First-principles data

antimony substituting for silicon at the Σ3 (111)[1-10] symmetric tilt grain boundary in fluorite NiSi2, substitutional at the most compressed Si site, one solute per 0.88 nm²
functional: r²SCAN
remark: not checked against measurements
segregation energy relative to a substitutional site in bulk NiSi2 (negative = favorable segregation): -0.44 eV